Calculated properties

Calculations on Y(SeO3)2 (P21/c) with r²SCAN shifted to the HSE06 gap yield a static index of refraction (electronic only) of 2.26, an electronic part of the relative permittivity (ε_el) of 5.10, a static electronic birefringence of 0.484, an optical anisotropy Δn (589 nm) of 1.493, a threshold energy for direct absorption of 1 per micrometer of 1.48 eV and a calculated absorption onset relative to the band gap of 0.07 eV.
With r²SCAN shifted to the HSE06 gap, we obtain for Ba2La2O5 (Pnma) a static index of refraction (electronic only) of 1.91, an electronic part of the relative permittivity (ε_el) of 3.66, an index of refraction n for 589 nm light of 1.95, a static electronic birefringence of 0.011, an optical anisotropy Δn (589 nm) of 0.012 and an Abbe no. of 33.
With r²SCAN shifted to the HSE06 gap, we obtain for BaTeO3 (Pnma) a static index of refraction (electronic only) of 1.91, an electronic part of the relative permittivity (ε_el) of 3.64, an index of refraction n for 589 nm light of 1.95, a static electronic birefringence of 0.083, an optical anisotropy Δn (589 nm) of 0.093 and an Abbe no. of 29.
Calculations on KBaMnO4 (Pnma) with r²SCAN+U shifted to the HSE06 gap yield a static index of refraction (electronic only) of 1.89, an electronic part of the relative permittivity (ε_el) of 3.59, an index of refraction n for 589 nm light of 1.95, a static electronic birefringence of 0.011, an optical anisotropy Δn (589 nm) of 0.014 and an Abbe no. of 21.
With r²SCAN+rVV10 shifted to the HSE06 gap, we obtain for PtS2 (P21/c) a static index of refraction (electronic only) of 3.00, an electronic part of the relative permittivity (ε_el) of 9.02, an index of refraction n for 589 nm light of 3.32, a static electronic birefringence of 0.824, an optical anisotropy Δn (589 nm) of 1.030 and a threshold energy for direct absorption of 1 per micrometer of 2.59 eV.
Calculations on Rb3AuGe4 (Pmmn) with r²SCAN shifted to the HSE06 gap yield a static index of refraction (electronic only) of 3.00, an electronic part of the relative permittivity (ε_el) of 9.00, an index of refraction n for 589 nm light of 3.38, a static electronic birefringence of 0.996, an optical anisotropy Δn (589 nm) of 0.949 and a threshold energy for direct absorption of 1 per micrometer of 1.52 eV.
With r²SCAN shifted to the HSE06 gap, we obtain for Sc2Ti2O7 (C2/m) a static index of refraction (electronic only) of 1.99, an electronic part of the relative permittivity (ε_el) of 3.96, an index of refraction n for 589 nm light of 2.04, a static electronic birefringence of 0.064, an optical anisotropy Δn (589 nm) of 0.071 and an Abbe no. of 31.
Calculations on MgInVO4 (P4122) with r²SCAN+U shifted to the HSE06 gap yield a static index of refraction (electronic only) of 1.99, an electronic part of the relative permittivity (ε_el) of 3.96, an index of refraction n for 589 nm light of 2.06, a static electronic birefringence of 0.061, an optical anisotropy Δn (589 nm) of 0.072 and a threshold energy for direct absorption of 1 per micrometer of 2.87 eV.
Calculations on Rb2VS3 (Cmcm) with r²SCAN+rVV10 shifted to the HSE06 gap yield a static index of refraction (electronic only) of 2.26, an electronic part of the relative permittivity (ε_el) of 5.12, an index of refraction n for 589 nm light of 2.90, a static electronic birefringence of 0.333, an optical anisotropy Δn (589 nm) of 1.250 and a threshold energy for direct absorption of 1 per micrometer of 2.04 eV.
With r²SCAN+rVV10 shifted to the HSE06 gap, we obtain for CsTlTiSe3 (C2/m) a static index of refraction (electronic only) of 2.37, an electronic part of the relative permittivity (ε_el) of 5.63, an index of refraction n for 589 nm light of 2.64, a static electronic birefringence of 0.290, an optical anisotropy Δn (589 nm) of 0.326 and a threshold energy for direct absorption of 1 per micrometer of 2.35 eV.
Calculations on K2Mg(SeO4)2·6H2O (P21/c) with r²SCAN shifted to the HSE06 gap yield a static index of refraction (electronic only) of 1.53, an electronic part of the relative permittivity (ε_el) of 2.35, an index of refraction n for 589 nm light of 1.54, a static electronic birefringence of 0.010, an optical anisotropy Δn (589 nm) of 0.010 and an Abbe no. of 63. In experiments on it, the size of the birefringence is 0.017 (monoclinic Tutton's salt, single crystal, at 589 nm).
Calculations on KAuO2 (Pmmm) with r²SCAN shifted to the HSE06 gap yield a static index of refraction (electronic only) of 2.05, an electronic part of the relative permittivity (ε_el) of 4.22, an index of refraction n for 589 nm light of 2.12, a static electronic birefringence of 0.528, an optical anisotropy Δn (589 nm) of 0.593 and an Abbe no. of 22.